Computed values

Compound & Symmetry & Case & Functional & Remark & Result \\
\hline
YCoSn & No. 62 & (100) slab, 14.4 Å thick & HISS+SOC & doubtful: this k-mesh is coarse for a metal & workfunction 4.38 eV \\
Au2Ag3Cu2 & No. 65 & (110) slab, 12.0 Å thick & HSE & - & calculated VBM–CBM gap 0.00 eV \\